formula  system  theory  remark  shortest bond length C-H [Å]  longest bond length C-H [Å]  height above the adsorbate-free surface's top heavy atom [Å]
amorphous Al2O3 with 7.2 OH groups/nm²  C atom (bonded to 3 H and N; C-N 1.48 Å; one of 7 alike) of intact adsorbed Mo(NMe2)4, coverage 0.90 per nm²  r²SCAN+rVV10  one small patch, and a learned potential made the glass; the surface is metastable, as it has a lower form; at best metastable, as a reacted form is lower  1.09  1.10  0.5